Formula, Symmetry, System, Functional, Remark, Result
CaF2-type NiSi2, -, Be incorporated on the Ni sublattice (Be_Ni), DFT-PBEsol, not checked against measurements, "defect relaxation volume 1.2 Å^3; dE_f/dε for biaxial strain in the (001) plane, tension positive -7 meV/%; formation energy change per unit tensile strain under [100] uniaxial stress -2 meV/%"
bare W(110), -, "acetone adsorbed, 1.13 nm² cell", r2SCAN+rVV10, the adsorbed molecule has a nearly broken bond, "adsorption-induced change in cell dipole moment, positive with the positive end outward 0.40 e Å; Δφ on adsorption -0.65 eV; ΔE_ZPE of adsorption 0.00 eV; entropy of adsorption in the harmonic approximation at 250 °C and 1 bar -201 J/(mol K)"
the reaction NbCp(CO)4(g) + 2 SiH3N(CH3)2(g) → NbSi2(s) + 2 CH3NCH2(g) + 5/3 CH3CCH(g) + 4 CO(g) + 19/6 H2(g), -, -, r2SCAN+rVV10//rev-vdW-DF2, "this method missed its lab check, putting depositions too far uphill", reaction energy (electronic) 7.62 eV; reaction Gibbs energy at 200 °C with all gaseous species at partial pressures of 1 bar 1.74 eV; reaction Gibbs energy at 300 °C with all gaseous species at partial pressures of 1 bar 0.65 eV; reaction Gibbs energy at 400 °C with all gaseous species at partial pressures of 1 bar -0.43 eV
Si(001)-(2×1) surface terminated with hydrogen except at the reaction site, -, "band of the Si-H stretch of SiH2 bonded to C and Cl (2 modes per cell) at the reacting site after the step SiH2Cl2(g) → SiH2Cl* + Cl* (at the two atoms of one dimer (bare Si and bare C)), lateral cell size 2.4 nm²", r2SCAN+rVV10, "not checked against measurements; this method's intensities are noisy on Si and Ge, and weak ones by twofold or more; the product may have lower forms", IR intensity per cell from the dynamic dipole normal to the surface 4.4 km/mol
TiSi2, "Fddd, No. 70", "V_Ti–N complex, vacancy creation plus N insertion beside 2 Si, NH3 dissociating to supply N and give off H2, removed Ti at the pure element's chemical potential", RPBE on rescaled r2SCAN geometries, not checked against measurements, solution energy without ZPE correction 5.04 eV; solution energy including r2SCAN zero-point energy 4.63 eV
low-density a-InGaZnO4 model with ρ = 5.24 g·cm⁻³, -, "Zn atom (bonded to 4 O; 2.78 Å from the defect) at interstitial H (charge -1; as a hydroxyl; nearest metals Ga at 2.4 Å, Zn at 2.8 Å, In at 2.9 Å, Ga at 3.0 Å and Ga at 3.2 Å)", LAK on r2SCAN geometries, "such values missed their lab check; a learned potential made the glass; it may ionize in a larger cell; metals trap two of the electrons, and in HSE06 such forms are almost never as stable as charge +1; includes a lasting rearrangement of the glass", ⁶⁷Zn quadrupolar coupling constant C_Q -33.0 MHz
bare Cu(111), -, "reaction Hf(NMe2)4 → C8H23HfN4* + H* (by C-H scission; Hf(NMe2)4 = tetrakis(dimethylamido)hafnium) at a full inhibitor layer of pyridine (bound by pyridine → C5H4N* + ½ H2; 4.7 per nm²), less one molecule per cell,, 1.48 nm² cell, gas at 10 Pa", transition-state theory on rev-vdW-DF2//r2SCAN+rVV10, "not checked against measurements; a product has no bond to the surface, and might desorb; assumes that the H is carried off; from a constrained structure, not a true saddle; with estimated vibrations", "log₁₀ of the net reaction rate per surface site (s⁻¹) at 150 °C, side reactions ignored -14.0; log₁₀ of the net reaction rate per surface site (s⁻¹) at 250 °C, side reactions ignored -12.4; log₁₀ of the net reaction rate per surface site (s⁻¹) at 350 °C, side reactions ignored -11.3"
the aqueous half-reaction [CuO(H2O)4]⁺ + e⁻ ⇌ [Cu(OH)2(H2O)3], -, -, PBE0-D3(BJ)/SMD//B3LYP-D4 with 12 explicit outer waters, the method's mean absolute error on like measurements is 0.19 V, standard reduction potential vs. SHE 1.99 V
gas-phase negative ion formation via e⁻ + ScCl3 → ScCl2 + Cl⁻, -, -, ωB97M-V//ωB97X-D3(BJ), "not checked against measurements; unsure, as CCSD(T) disagrees", thermodynamic threshold energy at 0 K 1.51 eV
(212) twin in MnP-type NiSi, -, -, DFT-r2SCAN, -, "largest interstitial site radius, taken to the nearest atomic centre rather than the atom's surface 2.21 Å"
the reaction CH4* → CH3* + H* on Rh(211), -, -, harmonic transition-state theory on RPBE//rev-vdW-DF2, "the reactant is unbound in this method, so this means little", decadic logarithm of the forward rate coefficient in s⁻¹ at 200 °C 7.3; decadic logarithm of the forward rate coefficient in s⁻¹ at 300 °C 8.1; decadic logarithm of the forward rate coefficient in s⁻¹ at 400 °C 8.7
free-standing (101) slab of polar orthorhombic (Pca21) Hf0.5Zr0.5O2 with 8 cation layers, -, "adsorbate-free, polar along c, Hf and Zr ordered in alternate layers", HSE06 on r2SCAN+rVV10 geometries, not checked against measurements; includes the effect of the field from its faces' net charge, slab energy in excess of the bulk crystal divided by the total area of both surfaces 1.796 J/m²; energy measured from that of the bulk P21/c monoclinic structure 582.1 meV per cation